* wurtzite GaN alloyed with Mg and Ti at 8.33% and 8.33% of the cation sites, respectively, 0% biaxially strained (0001) film, disorder represented by a single Ga<sub>40</sub>Mg<sub>4</sub>Ti<sub>4</sub>N<sub>48</sub> SQS, concerted polarization flip through the flat-layered hexagonal structure: DFT-PBEsol (remark: the same calculation in r2SCAN+rVV10 missed its lab check; real films switch at far lower fields) ideal coercive field from the steepest point of the switching energy profile, forward 34.2 MV/cm, theoretical intrinsic coercivity from the steepest slope of the polarization-reversal path, backward 32.6 MV/cm